Simulation summary

With DFT-PBEsol, we obtain for orthorhombic Zr3HfO8 [Cmmm] a lattice parameter a of 7.149 angstrom, a b of 10.11 angstrom, a c lattice constant of 3.575 angstrom, a ρ of 7.457 g/cm^3 and a mean distance to the closest neighbouring atom of 2.182 angstrom. Calculations on 6H-SiC with GFN1-xTB (tight binding) yield a relative energy vs. the P3m1 polymorph of -664.4 meV per atom. With PET-OMat-S+D3(BJ) (machine-learned potential), we obtain for cubic Zr3SiO8 [P-43m] (+1.2% strain applied along the [110] axis) a V/N of 10.7 A^3/atom. With DFT-PBE, we obtain for MgCdSiGeO6 [R3] a calculated Eg of 2.79 eV. With RPBE, we obtain for orthorhombic Hf2SnBaO6 [Pmm2] (biaxially strained by +1.6% in the (001) plane) (remark: doubtful) an orientationally averaged effective hole mass (harmonic average) of 2.319 m_0. Calculations on MgLa6In [P4/mmm] with DFT-r2SCAN yield a calculated Eg of 0.00 eV. Calculations on trigonal Al4Se3S [P3m1] with r²SCAN+D3(BJ) yield a ΔHf of -0.87 eV per atom. Calculations on B2 HfRu with DFT-PBEsol yield a bulk modulus B0 of 217 GPa. With DFT-PBEsol, we obtain for trigonal PbSiGe2 [P3m1] (P = 1.5 GPa) a DOS at EF of 0.233 states/eV per atom and an average vF of 4.781 10⁵ m/s. Calculations on rhombohedral Ga3InO6 [R3] (biaxially strained by -1% in the (0001) plane) with DFT-PBEsol yield a strain energy of 3.083 meV per atom and an avg. in-plane stress (+ = tension) of -4.386 GPa. Calculations on rhombohedral Bi2Pt2ZrSr [R3m] with PET-MAD-S 1.6 (machine-learned potential) yield a frequency of the lowest Γ-point optical mode (negative values denote imaginary frequencies) of 45.98 cm⁻¹. With PET-MAD-S 1.6 (machine-learned potential), we obtain for rhombohedral TaHfCSi [R3m] (biaxially strained by +1.2% in the (0001) plane) a V/N of 14.7 A^3/atom.